| formula | method | result |
|---|---|---|
| Ag(100)\|NiO\|NiO\|NiO at +0.7% strain | Our DFT code (r²SCAN) | work function (WF) 3.82 eV; energy of ordering (ΔE_order) 127 meV; stress in the film 7.07 N/m; work of separation per unit area 0.980 J/m^2 |
| Ag(100)\|MgO\|MgO\|NiO at +0.25% strain | VASP (PBE+U) | work function (WF) 3.70 eV; energy of ordering (ΔE_order) 46.4 meV; work of separation per unit area 0.403 J/m^2 |